monolayer TaOClI in the NbOI2 structure, Cl on the upper side and I on the lower side, relaxed from a polar start | PBEsol (remark: not checked against measurements; it has no polar well) | lattice constant along the metal-oxygen chain axis 3.851 Å | lattice constant along the halogen-bridged axis 7.061 Å | thickness between its outer atomic planes 4.22 Å | metal dimerization (long minus short metal-metal distance across the halogen bridges) 1.079 Å | electrostatic potential step (vacuum above minus below) -0.978 V
NbOI2-type NbOF2 monolayer, relaxed from a polar start | r2SCAN+rVV10 (remark: another form is lower than the polar one) | lattice constant along the metal-oxygen chain axis 3.840 Å | lattice constant along the halogen-bridged axis 5.926 Å | metal dimerization (long minus short metal-metal distance across the halogen bridges) 0.550 Å